| Compound | Space group | Functional | Result |
|---|---|---|---|
| Sc2Ti2N3 | C2/m, No. 12 | DFT (r2SCAN) | elongation of the crystal's equilibrium form 1.18; degree of flatness of the equilibrium particle shape 1.01; fractional area of the dominant set of symmetry-equivalent faces on the Wulff polyhedron 69 %; mean surface energy of the equilibrium morphology 1.636 J m-2; energy of formation of a 5 nm nanocrystal -1.650 eV/atom; sphericity of the equilibrium crystal shape 0.82 |
| CsAsTe2 | P21/c | r2SCAN+rVV10 | elongation of the crystal's equilibrium form 1.05; degree of flatness of the equilibrium particle shape 1.15; fractional area of the dominant set of symmetry-equivalent faces on the Wulff polyhedron 36 %; mean surface energy of the equilibrium morphology 0.21 J m-2; energy of formation of a 5 nm nanocrystal -0.494 eV/atom; sphericity of the equilibrium crystal shape 0.92 |
| Hf4N3 | R3m, No. 160 | DFT (r2SCAN) | elongation of the crystal's equilibrium form 1.11; degree of flatness of the equilibrium particle shape 1; fractional area of the dominant set of symmetry-equivalent faces on the Wulff polyhedron 53 %; mean surface energy of the equilibrium morphology 2.00 J m-2; energy of formation of a 5 nm nanocrystal -1.428 eV/atom; sphericity of the equilibrium crystal shape 0.92 |
| Cd4TeS3 | P-43m, No. 215 | r2SCAN+rVV10 | elongation of the crystal's equilibrium form 1; degree of flatness of the equilibrium particle shape 1; fractional area of the dominant set of symmetry-equivalent faces on the Wulff polyhedron 96 %; mean surface energy of the equilibrium morphology 0.48 J m-2; energy of formation of a 5 nm nanocrystal -0.585 eV/atom; sphericity of the equilibrium crystal shape 0.916 |
| TiNbB2 | Amm2 | DFT (r2SCAN) | elongation of the crystal's equilibrium form 1.04; degree of flatness of the equilibrium particle shape 1.07; fractional area of the dominant set of symmetry-equivalent faces on the Wulff polyhedron 39 %; mean surface energy of the equilibrium morphology 3.113 J m-2; energy of formation of a 5 nm nanocrystal -0.608 eV/atom; sphericity of the equilibrium crystal shape 0.94 |
| NdHfIr | P4/nmm, No. 129 | DFT (r2SCAN) | elongation of the crystal's equilibrium form 1; degree of flatness of the equilibrium particle shape 1.37; fractional area of the dominant set of symmetry-equivalent faces on the Wulff polyhedron 29 %; mean surface energy of the equilibrium morphology 1.35 J m-2; energy of formation of a 5 nm nanocrystal -0.514 eV/atom; sphericity of the equilibrium crystal shape 0.93 |
| FeCo6 | C2/m, No. 12 | DFT (r2SCAN) | elongation of the crystal's equilibrium form 1.01; degree of flatness of the equilibrium particle shape 1.001; mean surface energy of the equilibrium morphology 2.56 J m-2; energy of formation of a 5 nm nanocrystal 0.168 eV/atom; sphericity of the equilibrium crystal shape 0.95 |
| Hf7Se | Fm-3m, No. 225 | DFT (r2SCAN) | elongation of the crystal's equilibrium form 1; degree of flatness of the equilibrium particle shape 1; fractional area of the dominant set of symmetry-equivalent faces on the Wulff polyhedron 36 %; mean surface energy of the equilibrium morphology 1.54 J m-2; energy of formation of a 5 nm nanocrystal 0.213 eV/atom; sphericity of the equilibrium crystal shape 0.97 |
| kagome Fe3Sn2 | R-3m | DFT (r2SCAN) | elongation of the crystal's equilibrium form 1; degree of flatness of the equilibrium particle shape 1.06; fractional area of the dominant set of symmetry-equivalent faces on the Wulff polyhedron 46 %; mean surface energy of the equilibrium morphology 1.04 J m-2; energy of formation of a 5 nm nanocrystal 0.212 eV/atom; sphericity of the equilibrium crystal shape 0.91 |
| CaAuIn | Pnma, No. 62 | r2SCAN+rVV10 | elongation of the crystal's equilibrium form 1.01; degree of flatness of the equilibrium particle shape 1.13; fractional area of the dominant set of symmetry-equivalent faces on the Wulff polyhedron 23 %; mean surface energy of the equilibrium morphology 0.98 J m-2; energy of formation of a 5 nm nanocrystal -0.572 eV/atom; sphericity of the equilibrium crystal shape 0.96 |
| LiEuCu2Ge2 | P-3m1, No. 164 | DFT (r2SCAN) | elongation of the crystal's equilibrium form 1; degree of flatness of the equilibrium particle shape 1.01; fractional area of the dominant set of symmetry-equivalent faces on the Wulff polyhedron 32 %; mean surface energy of the equilibrium morphology 1.01 J m-2; energy of formation of a 5 nm nanocrystal -0.291 eV/atom; sphericity of the equilibrium crystal shape 0.94 |
| Ni2SnTe2 | P63/mmc, No. 194 | r2SCAN+rVV10 | elongation of the crystal's equilibrium form 1; degree of flatness of the equilibrium particle shape 3.01; fractional area of the dominant set of symmetry-equivalent faces on the Wulff polyhedron 55 %; mean surface energy of the equilibrium morphology 0.56 J m-2; energy of formation of a 5 nm nanocrystal -0.172 eV/atom; sphericity of the equilibrium crystal shape 0.77 |